{"compound": "amorphous InGaZnO4 of low density (5.53 g/cm³)", "system": "O atom (bonded to 1 In and 3 Zn at 1.93 to 2.22 Å), defect-free, quenched sample 7", "method": "r²SCAN", "remark": "such values missed their lab check; a learned potential made the glass", "quadrupole coupling C_Q of ¹⁷O [MHz]": 1.62, "field-gradient asymmetry η": 0.55}
{"compound": "amorphous In-Zn mixed oxide with a molar In-to-Zn ratio of 1:3", "system": "O atom (bonded to 1 In and 3 Zn; 2.69 Å from the defect) at interstitial H (charge +1; as a hydroxyl; nearest metals Zn at 2.5 Å, Zn at 2.5 Å, Zn at 2.6 Å, Zn at 2.6 Å and Zn at 2.6 Å)", "method": "r²SCAN", "remark": "such values missed their lab check; a learned potential made the glass; includes a lasting rearrangement of the glass", "quadrupole coupling C_Q of ¹⁷O [MHz]": 3.04, "field-gradient asymmetry η": 0.46}
{"compound": "amorphous Ga2O3", "system": "O atom (bonded to 3 Ga at 1.80 to 2.14 Å) (the lower in coupling of 2 such), defect-free, quenched sample 4", "method": "LAK on r2SCAN geometries", "remark": "such values missed their lab check; a learned potential made the glass", "quadrupole coupling C_Q of ¹⁷O [MHz]": 4.66}
{"compound": "amorphous In-Zn mixed oxide with a molar In-to-Zn ratio of 5:1", "system": "O atom (bonded to 3 In at 2.03 to 2.14 Å), pristine, quenched model 2", "method": "HSE06 on r2SCAN geometries", "remark": "such values missed their lab check; a learned potential made the glass", "quadrupole coupling C_Q of ¹⁷O [MHz]": 5.53}
{"compound": "amorphous In₂O₃", "system": "O atom (bonded to 4 In at 2.13 to 2.35 Å) (the higher in coupling of 2 such), pristine, quenched model 1", "method": "r²SCAN", "remark": "such values missed their lab check; a learned potential made the glass; the sign means little, as η is near 1", "quadrupole coupling C_Q of ¹⁷O [MHz]": 2.93, "field-gradient asymmetry η": 0.93}
{"compound": "amorphous multicomponent oxide with In, Ga and Zn cations in a mole ratio of 2:1:3", "system": "O atom (bonded to 1 In, 1 Ga and 2 Zn at 1.85 to 2.22 Å), pristine, quenched model 2", "method": "HSE06 on r2SCAN geometries", "remark": "such values missed their lab check; a learned potential made the glass", "quadrupole coupling C_Q of ¹⁷O [MHz]": 2.35}
{"compound": "amorphous multicomponent oxide with In, Ga and Zn cations in a mole ratio of 1:2:1", "system": "O atom (bonded to 2 Ga and 2 Zn; 3.77 Å from the defect) at interstitial H (charge +1; as a hydroxyl; nearest metals Ga at 2.5 Å, Ga at 2.5 Å, In at 2.6 Å, Ga at 2.9 Å and Ga at 3.3 Å)", "method": "HSE06 on r2SCAN geometries", "remark": "such values missed their lab check; a learned potential made the glass", "quadrupole coupling C_Q of ¹⁷O [MHz]": -2.81}
{"compound": "amorphous multicomponent oxide with In, Ga and Zn cations in a mole ratio of 1:4:1", "system": "O atom (bonded to 1 In and 2 Ga at 1.80 to 2.50 Å), pristine, quenched model 1", "method": "r2SCAN with semicore states", "remark": "such values missed their lab check; a learned potential made the glass", "quadrupole coupling C_Q of ¹⁷O [MHz]": 5.34}
{"compound": "amorphous multicomponent oxide with In, Ga and Zn cations in a mole ratio of 2:1:1", "system": "O atom (bonded to 2 In and 1 Ga at 1.86 to 2.26 Å), pristine, quenched model 7", "method": "r²SCAN", "remark": "such values missed their lab check; a learned potential made the glass", "quadrupole coupling C_Q of ¹⁷O [MHz]": 5.31, "field-gradient asymmetry η": 0.28}
{"compound": "amorphous In-Ga-Zn oxide (In:Ga:Zn = 5:1:3)", "system": "O atom (bonded to 1 In, 1 Ga and 2 Zn; 3.92 Å from the defect) at an O vacancy (charge +2; the missing O was bonded to 2 In and 1 Zn; nearest metals Zn at 2.0 Å, In at 2.4 Å, In at 2.5 Å, In at 3.4 Å and In at 3.5 Å)", "method": "HSE06 on r2SCAN geometries", "remark": "such values missed their lab check; a learned potential made the glass; the sign means little, as η is near 1", "quadrupole coupling C_Q of ¹⁷O [MHz]": -3.08}
{"compound": "amorphous In-Ga mixed oxide with a molar In-to-Ga ratio of 1:5", "system": "O atom (bonded to 1 In and 2 Ga; 2.80 Å from the defect) at interstitial H (charge -1; as H on metal; nearest metals Ga at 1.5 Å, Ga at 2.5 Å, In at 2.5 Å, Ga at 3.0 Å and Ga at 3.2 Å)", "method": "LAK on r2SCAN geometries", "remark": "such values missed their lab check; a learned potential made the glass; usually not the lowest form at this charge; includes a lasting rearrangement of the glass", "quadrupole coupling C_Q of ¹⁷O [MHz]": 5.99}
{"compound": "amorphous In-Ga-Zn oxide (In:Ga:Zn = 3:2:1)", "system": "O atom (bonded to 2 In and 1 Ga; 3.64 Å from the defect) at interstitial H (charge -1; as H on metal; nearest metals In at 1.7 Å, Zn at 2.8 Å, In at 3.1 Å, Ga at 3.2 Å and Ga at 3.2 Å)", "method": "r²SCAN", "remark": "such values missed their lab check; a learned potential made the glass; usually not the lowest form at this charge", "quadrupole coupling C_Q of ¹⁷O [MHz]": 5.68, "field-gradient asymmetry η": 0.08}